## PtRuF6 in P312, trigonal
PBEsol results
density of states N(E) averaged over approximately EF ± 0.2 eV: 0.544 states/eV per atom
maximum local spin moment: 0.498 Bohr magnetons

## HfMnCoRh in F-43m, cubic, under uniaxial strain of +1% in the [001] direction, other dimensions fixed
PBEsol results
density of states N(E) averaged over approximately EF ± 0.2 eV: 0.527 states/eV per atom
Fermi velocity averaged over the Fermi surface: 3.128 10⁵ m/s
spin polarization near the Fermi level: 12.20 %
maximum local spin moment: 3.443 Bohr magnetons
strain energy per atom: 0.884 meV/atom
uniaxial stress σ (positive in tension): 2.079 GPa

## CoNiCu in P3m1, trigonal
optB88-vdW results
density of states N(E) averaged over approximately EF ± 0.2 eV: 1.049 states/eV per atom
Fermi velocity averaged over the Fermi surface: 3.027 10⁵ m/s
spin polarization near the Fermi level: -67.06 %
maximum local spin moment: 1.511 Bohr magnetons

## 6R-TaS2 in R3m, rhombohedral, -4.5% equibiaxial strain in (0001), other strain components zero
rev-vdW-DF2 results
density of states N(E) averaged over approximately EF ± 0.2 eV: 0.524 states/eV per atom
strain energy per atom: 65.30 meV/atom
mean biaxial stress (tension positive): -12.90 GPa

## Zr3W2 in I4/mmm, tetragonal, under uniaxial strain of +1.6% in the [001] direction, other dimensions fixed
r²SCAN+SOC results
density of states N(E) averaged over approximately EF ± 0.2 eV: 1.422 states/eV per atom
strain energy per atom: 2.130 meV/atom
uniaxial stress σ (positive in tension): 2.090 GPa

## Zr2NbFe2 in Immm, orthorhombic
PBEsol results
density of states N(E) averaged over approximately EF ± 0.2 eV: 0.989 states/eV per atom
arithmetic mean of the Voigt and Reuss shear moduli: 30.31 GPa
E_Hill: 85.77 GPa
Voigt-Reuss-Hill Poisson ratio ν_VRH: 0.415
polycrystalline longitudinal sound velocity: 5.168 km/s
polycrystalline transverse sound velocity: 1.970 km/s

## W2ReSSe5 in Cm, monoclinic, +1.5% biaxial strain parallel to (001)
LDA results
density of states N(E) averaged over approximately EF ± 0.2 eV: 0.494 states/eV per atom

## MgLuCu2 in Fm-3m, cubic
r²SCAN+D4 results
density of states N(E) averaged over approximately EF ± 0.2 eV: 0.615 states/eV per atom
Fermi velocity averaged over the Fermi surface: 5.804 10⁵ m/s

## Co4Pd5In in P4/mmm
r2SCAN results
density of states N(E) averaged over approximately EF ± 0.2 eV: 0.859 states/eV per atom
spin polarization near the Fermi level: -72.70 %
arithmetic mean of the Voigt and Reuss shear moduli: 61.20 GPa
E_Hill: 163.5 GPa
elastic stiffness c11: 241.1 GPa
elastic stiffness c12: 105.3 GPa

## NbW7 in P4/mmm, tetragonal
LDA results
density of states N(E) averaged over approximately EF ± 0.2 eV: 0.384 states/eV per atom

## Pt3AgIn2 in P4/mmm, tetragonal
LDA results
density of states N(E) averaged over approximately EF ± 0.2 eV: 0.390 states/eV per atom

## AlTe in Fm-3m, cubic, in the unit cell of InTe
N12-SX results
density of states N(E) averaged over approximately EF ± 0.2 eV: 0.462 states/eV per atom
Fermi velocity averaged over the Fermi surface: 9.818 10⁵ m/s

## LuNiGa5 in P4/mmm, tetragonal, +3% biaxial strain parallel to (001)
r2SCAN results
density of states N(E) averaged over approximately EF ± 0.2 eV: 0.352 states/eV per atom
strain energy per atom: 15.32 meV/atom
mean biaxial stress (tension positive): 4.742 GPa

## HfAu2 in I4/mmm, tetragonal
LDA results
density of states N(E) averaged over approximately EF ± 0.2 eV: 0.507 states/eV per atom
Fermi velocity averaged over the Fermi surface: 3.060 10⁵ m/s

## Ba2Ag4Sn3Pb in P-4m2
LAK results
density of states N(E) averaged over approximately EF ± 0.2 eV: 0.470 states/eV per atom

## Pt3Ge in P6_3/mmc, hexagonal, in the unit cell of Ni3Ge
PBEsol results
density of states N(E) averaged over approximately EF ± 0.2 eV: 0.438 states/eV per atom

## Hf6GaN in R-3
HSE06 results
density of states N(E) averaged over approximately EF ± 0.2 eV: 0.486 states/eV per atom

## VRu3 in Pm-3m, cubic
HISS results
density of states N(E) averaged over approximately EF ± 0.2 eV: 0.798 states/eV per atom
Fermi velocity averaged over the Fermi surface: 6.151 10⁵ m/s
arithmetic mean of the Voigt and Reuss shear moduli: 165.2 GPa
E_Hill: 426.6 GPa
elastic stiffness c11: 490.2 GPa
elastic stiffness c12: 265.8 GPa

## SrPtSb in P6_3/mmc, hexagonal
PBEsol+SOC results
density of states N(E) averaged over approximately EF ± 0.2 eV: 0.796 states/eV per atom

## La2Ni4CuSi3 in P-4m2, tetragonal, -0.5% biaxial strain parallel to (110)
optB88-vdW results
density of states N(E) averaged over approximately EF ± 0.2 eV: 0.694 states/eV per atom

## Hf4GaGeSi2 in P-6m2, hexagonal
WC results
density of states N(E) averaged over approximately EF ± 0.2 eV: 0.443 states/eV per atom

## Ba2Pt3CuSn4 in P-4m2, tetragonal
r²SCAN+SOC results
density of states N(E) averaged over approximately EF ± 0.2 eV: 0.473 states/eV per atom

## BaPuO3 in Pm-3m, cubic
PBEsol results
remark: doubtful
density of states N(E) averaged over approximately EF ± 0.2 eV: 0.697 states/eV per atom
spin polarization near the Fermi level: 100 %
maximum local spin moment: 3.472 Bohr magnetons

## V8Co in I4/mmm, tetragonal
PBEsol results
density of states N(E) averaged over approximately EF ± 0.2 eV: 1.121 states/eV per atom

## C11b NbSi2
HSE03 results
density of states N(E) averaged over approximately EF ± 0.2 eV: 0.257 states/eV per atom
Fermi velocity averaged over the Fermi surface: 8.141 10⁵ m/s

## TiGe3 in Cmcm, orthorhombic, in the unit cell of ScGe3
PBEsol results
density of states N(E) averaged over approximately EF ± 0.2 eV: 0.457 states/eV per atom

## L12 Ag3In, -1.2% uniaxial strain parallel to [110]
r2SCAN results
density of states N(E) averaged over approximately EF ± 0.2 eV: 0.282 states/eV per atom
Fermi velocity averaged over the Fermi surface: 12.86 10⁵ m/s
strain energy per atom: 0.507 meV/atom
uniaxial stress σ (positive in tension): -0.784 GPa

## BaCaMn4Sb4 in Pm
PBEsol results
density of states N(E) averaged over approximately EF ± 0.2 eV: 0.815 states/eV per atom
spin polarization near the Fermi level: -18.86 %
maximum local spin moment: 2.749 Bohr magnetons

## MgNbFe2 in Fm-3m, cubic
MN15-L results
density of states N(E) averaged over approximately EF ± 0.2 eV: 0.805 states/eV per atom
Fermi velocity averaged over the Fermi surface: 2.386 10⁵ m/s
spin polarization near the Fermi level: -36.87 %
maximum local spin moment: 3.223 Bohr magnetons

## Sc3As2Se in P-3m1, trigonal, in the unit cell of Sc3As2S
r2SCAN results
density of states N(E) averaged over approximately EF ± 0.2 eV: 0.269 states/eV per atom
arithmetic mean of the Voigt and Reuss shear moduli: 67.39 GPa
E_Hill: 166.9 GPa
elastic stiffness c11: 192.0 GPa
elastic stiffness c12: 56.55 GPa
elastic stiffness c13: 72.54 GPa

## ZrIr2Si in Cmcm, -0.75% biaxial strain in the (010) plane
vdW-DF2 results
density of states N(E) averaged over approximately EF ± 0.2 eV: 0.572 states/eV per atom

## Sr5La in P4/mmm, tetragonal
HSE06 results
density of states N(E) averaged over approximately EF ± 0.2 eV: 1.042 states/eV per atom